PbIn$_2$ThTe$_4$ [P2/m, No. 10] / r²SCAN+rVV10 / energy separation ΔE to the next valence band 0.98 eV
C20H16N2O8 [P-1] / r²SCAN+rVV10 / energy separation ΔE to the next valence band 0.25 eV
Ca$_3$AlP$_3$ [P$\bar{1}$, No. 2] / r²SCAN+rVV10 / energy separation ΔE to the next valence band 0.12 eV
TaAsO$_4$ [P$\bar{1}$, No. 2] / r²SCAN / energy separation ΔE to the next valence band 0.28 eV
SrGa2I4 [C2/m] / r²SCAN+rVV10 / energy separation ΔE to the next valence band 0.44 eV
HgH$_2$SeBr$_2$ [Cmc2$_1$, No. 36] / r²SCAN+rVV10 / energy separation ΔE to the next valence band 0.03 eV
Ca$_3$PbBr$_6$Cl$_2$ [C2/m, No. 12] / r²SCAN+rVV10 / energy separation ΔE to the next valence band 0.55 eV
Cs2SiB4S9 [C2] / r²SCAN+rVV10 / energy separation ΔE to the next valence band 0.31 eV